Simulation summary

Q: What does r²SCAN give for ordered In0.5Ga0.5O in R-3m?
A: The formation enthalpy is -1.44 eV atom⁻¹.

Task: estimate the r²SCAN result for Cu2RhO2F in C2/m.
Answer: formation enthalpy -0.93 eV atom⁻¹

Q: What does r²SCAN give for D019 Mn3Sn?
A: The formation enthalpy is -0.04 eV atom⁻¹.

Q: What does r²SCAN give for Mg3MoN4 in C2/m?
A: The formation enthalpy is -0.84 eV atom⁻¹.